First-principles data

With r²SCAN, we obtain for amorphous Ta61Zr26N13 (remark: a learned potential made the glass; some cells are partly ordered; this method failed its lab check) a κe + κL at 600 K of 9.08 W m⁻¹ K⁻¹.

With r²SCAN, we obtain for Zr60Ta34Si6 glass (remark: a learned potential made the glass; this method failed its lab check) a κe + κL at 100 K of 2.02 W m⁻¹ K⁻¹, a κe + κL at 150 K of 2.87 W m⁻¹ K⁻¹, a κe + κL at 200 K of 3.70 W m⁻¹ K⁻¹, a κe + κL at 250 K of 4.53 W m⁻¹ K⁻¹, a κe + κL at 400 K of 7.03 W m⁻¹ K⁻¹ and a κe + κL at 500 K of 8.73 W m⁻¹ K⁻¹.

Calculations on Ni59Al22Nb12W7 glass with r²SCAN (remark: a learned potential made the glass; some cells are partly ordered; this method failed its lab check) yield a κe + κL at 100 K of 2.06 W m⁻¹ K⁻¹, a κe + κL at 150 K of 2.94 W m⁻¹ K⁻¹, a κe + κL at 200 K of 3.75 W m⁻¹ K⁻¹, a κe + κL at 250 K of 4.54 W m⁻¹ K⁻¹, a κe + κL at 400 K of 6.85 W m⁻¹ K⁻¹ and a κe + κL at 500 K of 8.39 W m⁻¹ K⁻¹.

Calculations on amorphous Ni64Si36 with r²SCAN (remark: a learned potential made the glass; some cells are partly ordered; this method failed its lab check) yield a κe + κL at 100 K of 2.05 W m⁻¹ K⁻¹, a κe + κL at 150 K of 2.92 W m⁻¹ K⁻¹, a κe + κL at 200 K of 3.71 W m⁻¹ K⁻¹, a κe + κL at 250 K of 4.49 W m⁻¹ K⁻¹, a κe + κL at 400 K of 6.84 W m⁻¹ K⁻¹ and a κe + κL at 500 K of 8.44 W m⁻¹ K⁻¹.

Calculations on Ni51Cu30P19 glass with r²SCAN (remark: a learned potential made the glass; this method failed its lab check) yield a κe + κL at 100 K of 2.43 W m⁻¹ K⁻¹, a κe + κL at 150 K of 3.45 W m⁻¹ K⁻¹, a κe + κL at 200 K of 4.40 W m⁻¹ K⁻¹, a κe + κL at 250 K of 5.34 W m⁻¹ K⁻¹, a κe + κL at 400 K of 8.15 W m⁻¹ K⁻¹ and a κe + κL at 500 K of 10.0 W m⁻¹ K⁻¹.

Calculations on Ni67Ir22Ta11 glass with r²SCAN (remark: a learned potential made the glass; some cells are partly ordered; this method failed its lab check) yield a κe + κL at 100 K of 2.84 W m⁻¹ K⁻¹, a κe + κL at 150 K of 4.09 W m⁻¹ K⁻¹, a κe + κL at 200 K of 5.28 W m⁻¹ K⁻¹, a κe + κL at 250 K of 6.46 W m⁻¹ K⁻¹, a κe + κL at 400 K of 9.95 W m⁻¹ K⁻¹ and a κe + κL at 500 K of 12.3 W m⁻¹ K⁻¹.

With r²SCAN, we obtain for Zr62Cu38 glass (remark: a learned potential made the glass; this method failed its lab check) a κe + κL at 100 K of 2.02 W m⁻¹ K⁻¹, a κe + κL at 150 K of 2.84 W m⁻¹ K⁻¹, a κe + κL at 200 K of 3.62 W m⁻¹ K⁻¹, a κe + κL at 250 K of 4.39 W m⁻¹ K⁻¹, a κe + κL at 400 K of 6.70 W m⁻¹ K⁻¹ and a κe + κL at 500 K of 8.26 W m⁻¹ K⁻¹.

Calculations on Ta68B32 glass with r²SCAN (remark: a learned potential made the glass; this method failed its lab check) yield a κe + κL at 100 K of 1.76 W m⁻¹ K⁻¹, a κe + κL at 150 K of 2.48 W m⁻¹ K⁻¹, a κe + κL at 200 K of 3.17 W m⁻¹ K⁻¹, a κe + κL at 250 K of 3.85 W m⁻¹ K⁻¹, a κe + κL at 400 K of 5.89 W m⁻¹ K⁻¹ and a κe + κL at 500 K of 7.26 W m⁻¹ K⁻¹.

With r²SCAN, we obtain for Zr67W33 glass (remark: a learned potential made the glass; some cells are partly ordered; this method failed its lab check) a κe + κL at 100 K of 2.17 W m⁻¹ K⁻¹, a κe + κL at 150 K of 3.09 W m⁻¹ K⁻¹, a κe + κL at 200 K of 3.98 W m⁻¹ K⁻¹, a κe + κL at 250 K of 4.85 W m⁻¹ K⁻¹, a κe + κL at 400 K of 7.48 W m⁻¹ K⁻¹ and a κe + κL at 500 K of 9.24 W m⁻¹ K⁻¹.

Calculations on Ta76Ni12Si12 glass with r²SCAN (remark: a learned potential made the glass; this method failed its lab check) yield a κe + κL at 100 K of 1.85 W m⁻¹ K⁻¹, a κe + κL at 150 K of 2.63 W m⁻¹ K⁻¹, a κe + κL at 200 K of 3.38 W m⁻¹ K⁻¹, a κe + κL at 250 K of 4.14 W m⁻¹ K⁻¹, a κe + κL at 400 K of 6.42 W m⁻¹ K⁻¹ and a κe + κL at 500 K of 7.96 W m⁻¹ K⁻¹.

With r²SCAN, we obtain for amorphous W55B40Ta5 (remark: a learned potential made the glass; this method failed its lab check) a κe + κL at 100 K of 1.85 W m⁻¹ K⁻¹, a κe + κL at 150 K of 2.62 W m⁻¹ K⁻¹, a κe + κL at 200 K of 3.35 W m⁻¹ K⁻¹, a κe + κL at 250 K of 4.07 W m⁻¹ K⁻¹, a κe + κL at 400 K of 6.23 W m⁻¹ K⁻¹ and a κe + κL at 500 K of 7.69 W m⁻¹ K⁻¹.

With r²SCAN, we obtain for amorphous W0.5Si0.2N0.3 (remark: a learned potential made the glass; this method failed its lab check) a κe + κL at 600 K of 5.73 W m⁻¹ K⁻¹.

Calculations on W71Ni29 glass with r²SCAN (remark: a learned potential made the glass; some cells are partly ordered; this method failed its lab check) yield a κe + κL at 600 K of 11.5 W m⁻¹ K⁻¹.

With r²SCAN, we obtain for W64Ni36 glass (remark: a learned potential made the glass; some cells are partly ordered; this method failed its lab check) a κe + κL at 600 K of 11.3 W m⁻¹ K⁻¹.

Calculations on amorphous Ni0.6B0.4 with r²SCAN (remark: a learned potential made the glass; this method failed its lab check) yield a κe + κL at 100 K of 2.04 W m⁻¹ K⁻¹, a κe + κL at 150 K of 2.93 W m⁻¹ K⁻¹, a κe + κL at 200 K of 3.73 W m⁻¹ K⁻¹, a κe + κL at 250 K of 4.49 W m⁻¹ K⁻¹, a κe + κL at 400 K of 6.69 W m⁻¹ K⁻¹ and a κe + κL at 500 K of 8.12 W m⁻¹ K⁻¹.

Calculations on amorphous W76Ni24 with r²SCAN (remark: a learned potential made the glass; some cells are partly ordered; this method failed its lab check) yield a κe + κL at 600 K of 11.4 W m⁻¹ K⁻¹.

With r²SCAN, we obtain for W76Al24 glass (remark: a learned potential made the glass; some cells are partly ordered; this method failed its lab check) a κe + κL at 600 K of 9.29 W m⁻¹ K⁻¹.

Calculations on amorphous Ni67W17Zr16 with r²SCAN (remark: a learned potential made the glass; some cells are partly ordered; this method failed its lab check) yield a κe + κL at 100 K of 2.09 W m⁻¹ K⁻¹, a κe + κL at 150 K of 2.98 W m⁻¹ K⁻¹, a κe + κL at 200 K of 3.82 W m⁻¹ K⁻¹, a κe + κL at 250 K of 4.63 W m⁻¹ K⁻¹, a κe + κL at 400 K of 7.03 W m⁻¹ K⁻¹ and a κe + κL at 500 K of 8.62 W m⁻¹ K⁻¹.

Calculations on amorphous Ti70Zr22Cu8 with r²SCAN (remark: a learned potential made the glass; this method failed its lab check) yield a κe + κL at 100 K of 1.87 W m⁻¹ K⁻¹, a κe + κL at 150 K of 2.63 W m⁻¹ K⁻¹, a κe + κL at 200 K of 3.33 W m⁻¹ K⁻¹, a κe + κL at 250 K of 4.03 W m⁻¹ K⁻¹, a κe + κL at 400 K of 6.10 W m⁻¹ K⁻¹ and a κe + κL at 500 K of 7.51 W m⁻¹ K⁻¹.

Calculations on amorphous Ca60Al40 with r²SCAN (remark: a learned potential made the glass; this method failed its lab check) yield a κe + κL at 100 K of 1.38 W m⁻¹ K⁻¹, a κe + κL at 150 K of 1.95 W m⁻¹ K⁻¹, a κe + κL at 200 K of 2.50 W m⁻¹ K⁻¹, a κe + κL at 250 K of 3.04 W m⁻¹ K⁻¹, a κe + κL at 400 K of 4.65 W m⁻¹ K⁻¹ and a κe + κL at 500 K of 5.74 W m⁻¹ K⁻¹.

Calculations on amorphous Zr67N33 with r²SCAN (remark: a learned potential made the glass; some cells are partly ordered; this method failed its lab check) yield a κe + κL at 600 K of 6.86 W m⁻¹ K⁻¹.

With r²SCAN, we obtain for amorphous Ta50N28B22 (remark: a learned potential made the glass; this method failed its lab check) a κe + κL at 100 K of 1.27 W m⁻¹ K⁻¹, a κe + κL at 150 K of 1.81 W m⁻¹ K⁻¹, a κe + κL at 200 K of 2.33 W m⁻¹ K⁻¹, a κe + κL at 250 K of 2.85 W m⁻¹ K⁻¹, a κe + κL at 400 K of 4.36 W m⁻¹ K⁻¹ and a κe + κL at 500 K of 5.36 W m⁻¹ K⁻¹.

With r²SCAN, we obtain for amorphous Zr53Hf34P13 (remark: a learned potential made the glass; some cells are partly ordered; this method failed its lab check) a κe + κL at 600 K of 8.91 W m⁻¹ K⁻¹.

With r²SCAN, we obtain for amorphous W80Cu15P5 (remark: a learned potential made the glass; this method failed its lab check) a κe + κL at 600 K of 10.5 W m⁻¹ K⁻¹.